## hydroxylated (101) face of α-cristobalite (SiO2) bearing 4.9 Q³ silanols per nm², etch step (*O)3Si(CH3) + H2O(g) → (*O)3Si(OH) + CH4(g) (H2O replacing CH3), 1.63 nm² cell
rev-vdW-DF2//r2SCAN+rVV10 results
remark: not checked against measurements
reactant adsorption energy (negative if bound): -0.66 eV
net energy change from isolated reactants to isolated products: -1.08 eV
reaction energy from separated reactants to adsorbed products: -1.23 eV
energy required to desorb the volatile reaction product: 0.15 eV

## H/Si(001)-(2×1), H-covered everywhere but the reaction site, reaction SiH2Cl2(g) → SiHCl2* + H* (dissociative adsorption) at the two atoms of one dimer (bare Si and bare Si), 2.36 nm² cell
HSE06-D3(BJ)//r2SCAN+rVV10 results
remark: not checked against measurements
adsorption energy before reaction (negative if bound): -0.49 eV
energy change on going from the separated reactants to the product: -2.62 eV